tetragonal SrRh2GeAs (I4mm) by PBEsol => mass density 7.89 g/cm^3, density of states at the Fermi level 0.50 per eV per atom
trigonal K2RhN2 (P-3m1) by r²SCAN => net spin moment 0.00 μB per atom
Na2Te2O5 (C2/c) by HSE06 => theoretical smallest valence-to-conduction band separation at the same k-point 4.02 eV
orthorhombic NaTl2O2Cl3 (Pmmn) by HSE06 => theoretical bandgap 0.76 eV
LuScOs2 (Fm-3m) by r²SCAN => E_f -0.26 eV atom⁻¹
V6RuOs (Pm-3) by r²SCAN => net spin moment 0.00 μB per atom
Ti3FeIr4B2 (P4/mbm) by r²SCAN => net spin moment 0.00 μB per atom
monoclinic Cs2K2RhO4 (C2/m) by r²SCAN => maximum on-site magnetic moment 1.32 μ_B, magnetic polarization J 0.00 T, min(E_non-FM) − E_FM -6 meV per magnetic atom
monoclinic P2I3Cl11 (Cm) by r2SCAN+D4 => mean atomic volume 35.4 Å^3/atom
BaCo5Sb3 (Cmcm) by r²SCAN => mass density 7.84 g/cm^3, decomposition energy (negative if stable) 226 meV/atom, atomization energy per atom 3.80 eV atom⁻¹, density of states at the Fermi level 0.47 per eV per atom
rhombohedral BaSiF6 (R-3m) by PBE => shear modulus μ 22 GPa, Young's modulus E 57 GPa
Cs2HBr (R-3m) by G₀W₀@r2SCAN, before the exciton => theoretical E_g (G0W0, no excitonic correction) 5.54 eV
double perovskite La2MnFeO6 (P21/c) by PBE => E_f -2.51 eV atom⁻¹
cubic Ca2SiO4 (Fd-3m) by r²SCAN => mass density 3.38 g/cm^3, decomposition energy (negative if stable) 231 meV/atom, atomization energy per atom 5.98 eV atom⁻¹; vs lab value: Ca2SiO4 (β, P21/c): density = 3.28 g/cm³ (293 K)
monoclinic UO2(OH)2·H2O (Cm) by r2SCAN+rVV10 => mean atomic volume 11.7 Å^3/atom
orthorhombic Sr2ThSe4 (Cmmm) by HSEsol => E_f -2.13 eV atom⁻¹
BeHPO4·5H2O (P1) by r2SCAN+rVV10 => mass density 1.91 g/cm^3, decomposition energy (negative if stable) 15 meV/atom, atomization energy per atom 4.13 eV atom⁻¹
rhombohedral Pb2LaClF6 (R3m) by r2SCANh => E_f -3.15 eV atom⁻¹
orthorhombic ScPdP (Pnma) by r²SCAN => theoretical bandgap 0.00 eV
trigonal Pb2GaO3Br (P3) by r2SCAN+rVV10 => theoretical bandgap 3.43 eV
cubic Cm2Ti2O7 (Fd-3m) by r²SCAN => maximum on-site magnetic moment 6.25 μ_B, magnetic polarization J 0.00 T, min(E_non-FM) − E_FM -23 meV per magnetic atom
orthorhombic Rb3Cu2Ge2Cl13 (Pmm2) by r2SCAN+rVV10 => net spin moment 0.00 μB per atom
tetragonal LaCrC2 (P4/nmm) by r²SCAN => maximum on-site magnetic moment 3.08 μ_B, magnetic polarization J 0.00 T, modulus of the electron spin polarization P(E_F) 0.0 %, min(E_non-FM) − E_FM -389.1 meV per magnetic atom
orthorhombic K2AuOI (Pmma) by r²SCAN => theoretical bandgap 2.47 eV